Calculated properties

Crystal; System; Theory; Remark; Result
OH-terminated α-cristobalite SiO2(101) with 4.9 single Si-OH groups per nm²; "band of the bend of OH bonded to Si (mixed with the Si-O stretch of OH bonded to Si; motion of the slab's own bonds; 2 modes per cell) at the reacting site before the step O-H* + HfBr4 → O-HfBr3* + HBr, 1.6 nm² cell"; DFT-PBEsol; such values missed their lab check in r2SCAN+rVV10; ω_harm (intensity-weighted mean) 992 cm-1
hydroxylated monoclinic HfO2(-111) with terminal and bridging OH densities of 2.3 and 2.3 nm⁻² respectively; "band of the skeletal bend at CH bonded to two C (the 2nd highest in wavenumber of 3 such; one mode per cell) at the reacting site after the step OH* + aniline → NHPh* + H2O, 1.3 nm² cell"; rev-vdW-DF2; "such values missed their lab check in r2SCAN+rVV10; the product may have lower forms"; harmonic frequency 616 cm-1
uncovered (110) face of molybdenum; "band of the Al-O stretch of O bonded to Al, C and two Mo (mixed with the rock of CH3 bonded to C; skeletal bend at Mo bonded to Al, 10 Mo and O; the lower in wavenumber of 2 such; one mode per cell) at the reacting site after the step AlMe2(OiPr) → AlMe(OiPr)* + Me*, 1.1 nm² cell"; DFT-PBEsol; "such values missed their lab check in r2SCAN+rVV10; the product may have lower forms"; harmonic frequency 411 cm-1
elemental silicon-I; complex formed by boron on a lattice site and chromium in an interstitial position, charge +1, Cs but nearly C3v symmetry, local vibrational mode: the highest of 2; HSE06 at r²SCAN's lattice; -; harmonic vibrational frequency (64-site supercell, single k-point) 665 cm-1
monoclinic zirconium oxide; complex formed by silicon on the zirconium site and tantalum on the zirconium site, charge +1, C1 symmetry, local vibrational mode: the highest of 2, mainly a stretch of O-Si; PBEsol at r²SCAN's lattice; its lab check passed, but had no case like this; harmonic vibrational frequency 906 cm-1
β-Si3N4(0001) with 6.0 NH2 and 6.0 NH per nm²; band of the bend of NH bonded to two Si (2 modes per cell) at the reacting site before the step N-H* + SiCl4 → N-SiCl3* + HCl, 1.5 nm² cell; r²SCAN+rVV10; such values missed their lab check in r2SCAN+rVV10; "ω_harm (intensity-weighted mean) 1210 cm-1; harmonic frequency with H replaced by D 1015 cm-1"